DFT results

formula; symmetry; theory; remark; result
(NO2)ClO4; C2/c; r2SCAN+rVV10; -; "slope of E_g versus pressure 98.2 meV/GPa; computed band-gap deformation potential dE_g/d ln V -2.12 eV; computed hydrostatic deformation potential of the lowest direct gap (dE/d ln V) -2.14 eV; K 21.6 GPa"
O1 Ti2 Zn1; Cmcm; r²SCAN; -; incompressibility 158 GPa
Ca2 Cu1 Sn1; P4/mmm; r²SCAN; -; "wavelength at the reflectance minimum 420 nm; minimum reflectance of the dip 42 %"
Li2LaYTe4; P2/m; r2SCAN+rVV10; -; "Te 5p orbital occupancy per atom 4.8; mean energy of the filled tellurium 5p states measured from the valence band edge -1.82 eV"
Al1 Ca3 Sb3; Pnma; r2SCAN+rVV10; -; "Al 3p orbital occupancy per atom 2.1; Sb 5s orbital occupancy per atom 1.7; mean energy of the filled antimony 5s states measured from the valence band edge -8.99 eV; Sb 5p orbital occupancy per atom 4.5; mean energy of the filled antimony 5p states measured from the valence band edge -1.99 eV"
CaCu5-type SrPt5; -; r²SCAN; -; "ε″ (interband, 3 eV) 12; ε″ (interband, 5 eV) 5.2"
Al3 Ga1 V4; C2/m; r²SCAN; metallic, and in good metals electrons carry most of the heat; "K/μ 1.45; longitudinal acoustic velocity 6.51 km s⁻¹; shear wave velocity 3.90 km s⁻¹; average sound velocity 4.32 km s⁻¹; Debye temperature T_D 528 K; minimum lattice thermal conductivity 1.3 W m-1 K-1"
Ni1 Rh3; Pmmm; r²SCAN; -; "mean atoms-in-molecules (AIM) charge on Ni 0.22 e; mean atoms-in-molecules (AIM) charge on Rh -0.07 e"
Ca5 Mn1 O6; C2/m; r2SCAN+U; -; "stiffness matrix element C44 76.5 GPa; stiffness matrix element C55 78.1 GPa; stiffness matrix element C66 76.9 GPa; stiffness matrix element C15 0.5 GPa; stiffness matrix element C25 -1.7 GPa; stiffness matrix element C35 -0.1 GPa"
As1 Cs4 K2 Sb1; P-6m2; r2SCAN+rVV10; -; "nearest-neighbour bond length d(K–As) 3.49 Å; nearest-neighbour bond length d(K–Sb) 3.49 Å; shortest Cs–Cs bond length 3.76 Å; nearest-neighbour bond length d(Cs–As) 3.83 Å"
Au2 Mg2 Pd5; C2/m; r²SCAN; -; Fermi-level density of states 0.40 per eV per atom
Cd1 Fr1 Li1 Se2; I-4m2; r2SCAN+rVV10; -; "nearest-neighbour bond length d(Cd–Se) 2.66 Å; nearest-neighbour bond length d(Li–Se) 2.66 Å; nearest-neighbour bond length d(Fr–Se) 3.81 Å"
As1 Ga1 S2 Y4; P2/m; r²SCAN; -; "ε″ (interband, 0.5 eV) 26; ε″ (interband, 0.75 eV) 28; ε″ (interband, 1 eV) 21; ε″ (interband, 1.25 eV) 15; ε″ (interband, 1.5 eV) 11; ε″ (interband, 2 eV) 8.7"
B5 Na3 Pt9; Cmcm; r²SCAN; -; "ε″ (interband, 3 eV) 11; ε″ (interband, 5 eV) 6.4"
Ba1 Nb1 O4 Sr1; I4mm; HSE; -; computed E_gap 0.00 eV
As1 Te2 Y3; C2/m; r2SCAN+rVV10; -; V/N 27.5 A^3/atom
Bi2 Cr1 Mn1 O6; P1; r2SCAN+U; -; "K/μ 1.86; longitudinal acoustic velocity 4.89 km s⁻¹; shear wave velocity 2.74 km s⁻¹; average sound velocity 3.04 km s⁻¹; Debye temperature T_D 393 K; minimum lattice thermal conductivity 1.1 W m-1 K-1"
Ga9 Rh4 Sc11; Cmmm; r²SCAN; -; Fermi-level density of states 0.50 per eV per atom
Ca3Mg3Zn2; P-62m; r²SCAN; -; "bare conduction-electron plasma energy E_p 4.75 eV; smallest principal Drude plasma energy ħω_p 4.53 eV; lowest plasmon energy 10.65 eV; Q_LSP (−ε′/ε″) at 633 nm 1.9; fraction of incident sunlight absorbed by an opaque specimen 22 %; visible light transmission (VLT) through a 10 nm film 45 %"
Ca2 Ge2 Ni2 Rh1; Pmma; r²SCAN; -; "mean atoms-in-molecules (AIM) charge on Ca 1.37 e; mean atoms-in-molecules (AIM) charge on Ni -0.41 e; mean atoms-in-molecules (AIM) charge on Rh -0.72 e; mean atoms-in-molecules (AIM) charge on Ge -0.60 e"
As1 Cu1 S4 Sn1; Imma; r²SCAN; -; "m_h* along a 0.56 mₑ; m_h* (∥ b) 0.85 mₑ; hole effective mass along the c axis 2.5 mₑ"
Ca2EuCu2O4Cl2; I4/mmm; r2SCAN+U; -; "Cu quadrupolar coupling magnitude 8.51 MHz; highest ν_NQR(Cu) 4.27 MHz; principal component of the electric field gradient at the oxygen site 7.96 ×10²¹ V/m²; quadrupole asymmetry parameter for oxygen 0.26; O quadrupolar coupling magnitude 4.93 MHz; highest ν_NQR(O) 1.46 MHz"
C3 Ga3 Sc2 Zr4; C2/c; r²SCAN; -; "mean atoms-in-molecules (AIM) charge on Sc 1.63 e; mean atoms-in-molecules (AIM) charge on Zr 1.65 e; mean atoms-in-molecules (AIM) charge on Ga -1.10 e; mean atoms-in-molecules (AIM) charge on C -2.19 e"
NbCuIn2; P4/mmm; r²SCAN; -; "reflectivity at 450 nm 46 %; reflectivity at 550 nm 45 %; reflectivity at 633 nm 45 %; reflectivity at 650 nm 46 %"
Ba6 Ni5 O15; R32; r2SCAN+U shifted to the HSE06 gap; -; "computed absorption onset relative to the band gap 0.11 eV; photon energy at which the direct absorption coefficient reaches 10 μm⁻¹ 3.36 eV; coefficient of direct absorption for 589 nm light 0.00 per μm; ideal solar conversion efficiency of a 0.5 micron thick PV cell without phonon-assisted absorption 10.1 %"
KLi3Ni4F12; Im-3; r2SCAN+U; -; E(VB) − E(VB−1) in the spin channel of the valence-band maximum 0.00 eV
Ru4 Sn6 Y1; I-42m; r²SCAN; -; ρλ along the worst axis 43.0 ×10⁻¹⁶ Ω m²
Bi1 Ge5 Te4; I4/mmm; r2SCAN+rVV10; -; "ε″ (interband, 0.5 eV) 72; ε″ (interband, 0.75 eV) 101; ε″ (interband, 1 eV) 137; ε″ (interband, 1.25 eV) 122; ε″ (interband, 1.5 eV) 83; ε″ (interband, 2 eV) 31"
Sr3FeN3; P63/m; r²SCAN; -; number of interstitial electrons per formula unit 0.12
FrCmPo2; R-3m; r2SCAN+rVV10; -; E(VB) − E(VB−1) in the spin channel of the valence-band maximum 0.01 eV
C2 Nb2 V1; C2/m; r²SCAN; -; "reflectivity at 450 nm 49 %; reflectivity at 550 nm 49 %; reflectivity at 633 nm 52 %; reflectivity at 650 nm 52 %"
Ag1 B1 Se2; Cc; r2SCAN shifted to the HSE06 gap; -; "long-wavelength index of refraction 2.53; ε_inf 6.40; n(589 nm) 2.84; optical anisotropy Δn in the long-wavelength limit 0.510; optical birefringence at 589 nm 0.790; photon energy at which the direct absorption coefficient reaches 1 μm⁻¹ 2.44 eV"